[PBEsol on HSE06 geometries] β-Si3N4, Si vacancy defect, charge 0, spin 1, about Cs symmetry, nucleus: N with 3 Si at 1.73 to 1.74 Å, 2.73 Å from the atom with the most spin, mean of 2 alike: a_iso(¹⁴N) = 1.52 MHz, dipolar hyperfine coupling T of ¹⁴N (A∥ = A_iso + 2T) = 1.61 MHz, ¹⁴N NQCC = -1.72 MHz, atomic spin population (Voronoi partitioning) = 0.061 electrons
[r²SCAN] ruthenium at the coincidence-lattice interface of rhodium (111) with the titanium-terminated (111) face of TiN, one solute atom per 1.00 nm², matched at 16:13 surface cells, rotated by 13.9°, TiN strained by -0.4% and -0.4% (remark: this method missed its lab check; an idealized interface, with no sites tried inside the TiN; the conductor would break within itself first): effect of solute on work of separation, per solute atom, Rice-Wang (positive = cohesion-enhancing, negative = embrittling), TiN-side fracture surface carrying the solute = 0.13 eV, areal change in work of separation caused by the solute (negative if embrittling), solute on the TiN fracture surface = 0.02 J m⁻²
[LAK with a full core hole on r2SCAN geometries] amorphous indium gallium zinc oxide with an atomic ratio of In:Ga:Zn = 1:1:4, O atom (neighbours Ga at 1.81 Å (which has 4 O), Zn at 1.92 Å (4 O), Zn at 1.95 Å (4 O)), defect-free, quenched sample 4, 1 eV broadening, energy scale calibrated to ZnO's measured peak (remark: such values missed their lab check; a learned potential made the glass): oxygen K-edge photoabsorption onset (defined by σ reaching 0.25 Mb) = 532.25 eV, O K-edge XAS centroid (528–548 eV) = 538.47 eV, position of the 1st of 3 absorption peaks at the O K edge = 535.6 eV, absorption peak position E_peak at the O K edge (peak 2 of 3) = 540.2 eV, photon energy at the 3rd of 3 O K-edge absorption maxima = 546.7 eV
[transition-state theory on optB88-vdW//r2SCAN+rVV10] amorphous Al2O3 with 7.2 OH per nm², reaction O-[C3H9Si]* + MoO2Cl2 → O-MoO2Cl* + [C3H9Si]Cl at a full inhibitor layer of (diethylamino)trimethylsilane (bound by SiMe3(NEt2) + H* → SiC3H9* + C4H11N; 2.7 per nm²), less one molecule per cell,, 1.11 nm² cell, gas at 10 Pa (remark: not checked against measurements; one patch of a glass that a learned potential made; the slab has a lower form; with estimated vibrations): log10 of the net turnover frequency in s⁻¹ at 250 °C, neglecting competing reactions = -3.5, log10 of the net turnover frequency in s⁻¹ at 400 °C, neglecting competing reactions = -3.2, log10 of the net turnover frequency in s⁻¹ at 550 °C, neglecting competing reactions = -2.9
[CCSD(T)//ωB97X-D3(BJ)] gas-phase reaction e + AsF → As⁺ + F + 2e (remark: not checked against measurements; an atom's spin-orbit lowering may be too small): 0 K thermochemical threshold energy = 13.90 eV
[transition-state theory on r2SCAN-D4//PBE0-D3(BJ)] gas-phase reaction GaH2(vinyl) → GaH + C2H4 (remark: not checked against measurements): log10 of the first-order rate coefficient at the high-pressure limit, in s⁻¹, at 200 °C = -12.7, log10 of the first-order rate coefficient at the high-pressure limit, in s⁻¹, at 300 °C = -8.1, log10 of the first-order rate coefficient at the high-pressure limit, in s⁻¹, at 400 °C = -4.9
[r2SCAN+rVV10] bare Ru(0001) surface, reaction AlEt3 → AlEt2* + Et* (AlEt3 = triethylaluminium) at a full inhibitor layer of aniline (bound by aniline → C6H6N* + ½ H2; 1.9 per nm²), 1.57 nm² cell (remark: not checked against measurements): ΔE, separated reactants → adsorbed products = -2.66 eV
[HSE06] gadolinium-doped wurtzite GaN (25% of cation sites), stress-free, one quasi-random Ga36Gd12N48 cell (remark: not checked against measurements): squared thickness-mode coupling factor k_t² = 6.1 %
[r²SCAN] zinc-blende CdTe (space group F-43m), H_i migration, path: the lowest for long-range travel, charge +1 (remark: not checked against measurements): migration barrier at a hydrostatic volumetric strain of -1.5% = 0.503 eV, migration barrier at a hydrostatic volumetric strain of +1.5% = 0.589 eV, diffusion barrier with -2% equibiaxial strain applied in the (001) plane (most favourable orientation) = 0.452 eV, diffusion barrier with +2% equibiaxial strain applied in the (001) plane (most favourable orientation) = 0.557 eV, migration energy at -1% strain under uniaxial stress along [110], most favorable orientation = 0.498 eV, migration energy at +1% strain under uniaxial stress along [110], most favorable orientation = 0.553 eV
[HSE06 + Boltzmann transport with a constant mean free path] B2 LuAu (space group Pm-3m), r2SCAN structure (remark: the same calculation in r2SCAN missed its lab check): apparent carrier density 1/(e·abs(⟨R_H⟩)) at 295 K = 8.79 ×10²² cm⁻³, Hall mobility μ_H at 295 K per nanometer of mean free path = 0.659 cm²/Vs
[r2SCAN + spin-orbit coupling] L12 Ni3Ge, r2SCAN structure: ρ₀ × λ, isotropic constant electron mean free path = 25.9 ×10⁻¹⁶ Ω m²
[ωB97M-V/SMD//B3LYP-D4] second transition state in the aqueous cleavage of the Si-O bond of Si(OH)F2-OSiH3 (a cluster model of SiO2) by HF with H3PO4, 3 further explicit waters, etchant at 1 mol/L, its parts already together, associative path; at this point: H transfer: Si-O WBO (bond to leaving group) = 0.45, intrinsic atomic orbital partial charge on the central silicon atom = 2.02 e, net atomic charge of the leaving O from IAO population analysis = -0.90 e